Computed values

Calculations on V$_{Ba}$ in Ba$_4$PtTi$_2$O$_{10}$ (barium platinum titanium oxide) in No. 64 (site 8f at 0 0.23 0.1) with r²SCAN with HSE06 band edges (remark: further charges may be stable) yield a zero-phonon line (ZPL) for electron capture at q = -1 of 2.79 eV, a relaxation energy for electron capture in charge state -1 of 0.78 eV, an avg. phonon energy (e⁻ capture at q = -1) of 68 meV, a lower-bound estimate of the Huang–Rhys parameter S for electron trapping in charge state -1 of 11.5, a classical ΔE$_b$ for nonradiative electron capture at charge -1 of 1.28 eV and an emission peak energy for radiative electron capture in charge state -1 of 2.00 eV.